Computed values

We ran optB88-vdW//rev-vdW-DF2 on CH₂CCHCCH_ads on molybdenum (110) (remark: the same calculation in rev-vdW-DF2 missed its lab check on binding energies) and found that its harmonic free energy of adsorption at 10 Pa and 200 °C is -4.19 eV, its harmonic free energy of adsorption at 10 Pa and 300 °C is -3.87 eV and its harmonic free energy of adsorption at 10 Pa and 400 °C is -3.54 eV.

When the cyclo[C(CHCH₂)CHCHCHCHCH] surface species on ruthenium (101̄1) is calculated with rev-vdW-DF2 (remark: this method missed its lab check on binding energies), the harmonic free energy of adsorption at 10 Pa and 200 °C is -2.58 eV, the harmonic free energy of adsorption at 10 Pa and 300 °C is -2.25 eV and the harmonic free energy of adsorption at 10 Pa and 400 °C is -1.94 eV.

When Mo((CH3)3CN)2(N(CH3)2)2 adsorbed on Mo/Si-terminated tetragonal MoSi2(110) is calculated with optB88-vdW//rev-vdW-DF2 (remark: the same calculation in rev-vdW-DF2 missed its lab check on binding energies), the harmonic free energy of adsorption at 10 Pa and 200 °C is -1.32 eV, the harmonic free energy of adsorption at 10 Pa and 300 °C is -0.91 eV and the harmonic free energy of adsorption at 10 Pa and 400 °C is -0.50 eV.